Pd3GaSn2 (space group Cmcm); r2SCAN; interband contribution to ε_2 at 3 eV: 9.8; interband contribution to ε_2 at 5 eV: 6.9
SrIrPd2Al4 (space group R-3m); r2SCAN; interband contribution to ε_2 at 0.5 eV: 21; interband contribution to ε_2 at 0.75 eV: 29; interband contribution to ε_2 at 1 eV: 17; interband contribution to ε_2 at 1.25 eV: 16; interband contribution to ε_2 at 1.5 eV: 24; interband contribution to ε_2 at 2 eV: 12
Zr6Ni16Ga7 (space group Fm-3m); r2SCAN; interband contribution to ε_2 at 0.5 eV: 136; interband contribution to ε_2 at 0.75 eV: 56; interband contribution to ε_2 at 1 eV: 33; interband contribution to ε_2 at 1.25 eV: 29; interband contribution to ε_2 at 1.5 eV: 26; interband contribution to ε_2 at 2 eV: 23
Sc3Ni2Al4 (space group P-6); r2SCAN; interband contribution to ε_2 at 0.5 eV: 21; interband contribution to ε_2 at 0.75 eV: 28; interband contribution to ε_2 at 1 eV: 41; interband contribution to ε_2 at 1.25 eV: 41; interband contribution to ε_2 at 1.5 eV: 30; interband contribution to ε_2 at 2 eV: 23